crystal; symmetry; system; experiment; theory; remark; result
BaZnCd6; No. 123; +2% biaxial strain in (110), no Poisson relaxation; -; PET-MAD-S 1.6 (machine-learned potential); -; "strain energy 5.975 meV/atom; mean biaxial stress (tension positive) 1.753 GPa"
Ir7Pt; No. 42; uniaxial strain ε = -1.5% along [001]; -; GFN1-xTB (tight binding); -; cell volume per atom 15.7 A^3/atom
In4GeBi2Te; No. 121; cell parameters taken from In4GeSb2Te; -; PBEsol; -; "G_VRH 15.87 GPa; isotropic Young's modulus in the Voigt–Reuss–Hill (VRH) scheme 42.83 GPa; c11 61.22 GPa; c12 40.67 GPa; c13 40.43 GPa; c33 62.55 GPa"
VTiSe3Te; Pm; -; -; HSE06+D3(BJ); -; calculated band-gap energy 0.00 eV
PbZn4S2Te3; No. 8; cell parameters taken from CdZn4S2Te3; -; LMBJ; -; calculated smallest direct gap 2.356 eV
yttrium oxybromide; No. 166; cell parameters taken from YOCl; -; PET-OMAD-S+D3(BJ) (machine-learned potential); -; "G_VRH 41.74 GPa; isotropic Young's modulus in the Voigt–Reuss–Hill (VRH) scheme 109.3 GPa; c11 161.2 GPa; c12 78.08 GPa; c13 60.79 GPa; c33 141.0 GPa"
lithium orthotantalate; No. 31; -; -; LDA; doubtful; direction-averaged hole mass m_h (harmonic mean) 3.247 m0
SrPbH2O2ClBr; No. 156; -; -; B1WC; -; calculated band-gap energy 4.07 eV
RbKC2O2; No. 63; uniaxial ε_[010] = +3%, ε_⊥ = 0; -; r2SCAN; doubtful; direction-averaged hole mass m_h (harmonic mean) 2.740 m0
Pb2Hg2S3Te; Pmmm; on the lattice of Cd2Hg2S3Te; -; HSE06; -; calculated band-gap energy 0.00 eV
BaMgZn2; No. 160; uniaxial ε_[0001] = +2%, ε_⊥ = 0; -; PBEsol; -; "density of electronic states g(E) within roughly 0.2 eV on either side of the Fermi level 0.751 states/eV per atom; average v_F 3.977 10⁵ m/s; strain energy 1.446 meV/atom; uniaxial normal stress (compression negative) 0.836 GPa"
silver indium telluride; No. 29; -; AgInTe2 (chalcopyrite, I-42d): refractive index 3.4; PBEsol; -; "optical reflectance for 589 nm light 35.52 %; refractive index at a wavelength of 589 nm 3.359; k at 589 nm 1.356; refractive index at a wavelength of 193 nm 1.266; k at 193 nm 1.989"
Ca2MgO3; P-3m1; -; -; PBEsol; -; m_e* 0.66 m0
Si2H2Cl4; No. 14; uniaxial strain ε = +0.5% along [001]; -; MS-PBEl; doubtful; m_e* 2.02 m0
Sn3Zn2SeTe4; No. 160; cell parameters taken from Pb3Zn2SeTe4; -; PBEsol; -; density of electronic states g(E) within roughly 0.2 eV on either side of the Fermi level 0.147 states/eV per atom
Mn3HgS4; No. 25; cell parameters taken from Cd3HgS4; -; r2SCAN; -; net magnetic moment μ 1.88 μ_B/atom
Y6Fe4AgAu; I4/mmm; -; -; MACE-MPA-0 (machine-learned potential); -; bulk modulus 49 GPa
GdYO4; C2/m; C2/m order with 64% unlike pairs; -; TASK; -; maximum local spin moment 6.744 Bohr magnetons
Zr3Ti3Sn2Ga; P-62m; -; -; PBEsol; -; frequency of the lowest Γ-point optical mode (negative values denote imaginary frequencies) 106.4 cm⁻¹
Cu3PSSe3; No. 8; -; -; PET-OMAD-S (machine-learned potential); without LO-TO splitting; highest phonon wavenumber at q = 0 (without LO–TO splitting) 405 cm⁻¹
CoNiPt2; No. 25; -; -; PET-OMat-S (machine-learned potential); -; cell volume per atom 13.4 A^3/atom
MgMnSn2O6; No. 146; -; -; r²SCAN+rVV10; -; net magnetic moment μ 0.50 μ_B/atom
BeHg2Te2Se; No. 8; -; -; HSE12; -; calculated band-gap energy 0.83 eV
Au2CuAgIn4Te8; No. 38; +3% biaxial strain in (001), no Poisson relaxation; -; LDA; -; calculated band-gap energy 0.00 eV